First-principles data

Formula; Space group; System; Method; Result
AsBa2K2P; P-4m2; -; r2SCAN; "Γ-point frequency of the computational cell's topmost phonon branch 190.9 cm^-1; mixing energy relative to KBaP and KBaAs in the F-43m structure 1.400 meV per atom"
AsBa4BiO; I4mm; -; HSE06; Γ-point frequency of the computational cell's topmost phonon branch 272.3 cm^-1
Ba3HfO9SnTi; P3m1; -; PBEsol; "Γ-point frequency of the computational cell's topmost phonon branch 783.6 cm^-1; mixing energy relative to Ba3HfSn2O9 and Ba3HfTi2O9 in the P-3m1 structure -1.675 meV per atom"
Au2Ba2Na2Se3Te; P1; -; r2SCAN; "Γ-point frequency of the computational cell's topmost phonon branch 231.2 cm^-1; mixing energy relative to NaAuBaSe2 and NaAuBaTe2 in the P2/c structure 5.815 meV per atom"
Rb3Se6Si2Tl; P1; -; r2SCAN; "Γ-point frequency of the computational cell's topmost phonon branch 467.6 cm^-1; mixing energy relative to Tl2SiSe3 and Rb2SiSe3 in the P-1 structure -5.173 meV per atom"
Bi3Cs3SSe5; Cm; -; r2SCAN; "Γ-point frequency of the computational cell's topmost phonon branch 198.0 cm^-1; mixing energy relative to CsBiSe2 and CsBiS2 in the R3m structure 1.676 meV per atom"
Br2ClRb3; Immm; -; PBEsol; Γ-point frequency of the computational cell's topmost phonon branch 120.7 cm^-1
K2In2As2O; C2/m; -; HSE06; Γ-point frequency of the computational cell's topmost phonon branch 592.5 cm^-1
Ag2Li2SSe; Pm; -; r²SCAN+D3(BJ); Γ-point frequency of the computational cell's topmost phonon branch 423.8 cm^-1
Mo5W; Cmmm; -; EAM (force field); Γ-point frequency of the computational cell's topmost phonon branch 268.8 cm^-1
Cs2F5Ni; P4/mmm; [001] axis strained uniaxially by -1.2%; PET-OMat-S (machine-learned potential); Γ-point frequency of the computational cell's topmost phonon branch 543.3 cm^-1
AlAuZr; P-6m2; -; r2SCAN; Γ-point frequency of the computational cell's topmost phonon branch 333.7 cm^-1